Calculated properties

With DFT (r2SCAN), we obtain for Sr2NiSbO6 in I4/m a theoretical least direct gap of 0.81 eV.
Calculations on IrTeI in P3m1 with hybrid DFT (HSE06) yield a theoretical least direct gap of 1.58 eV.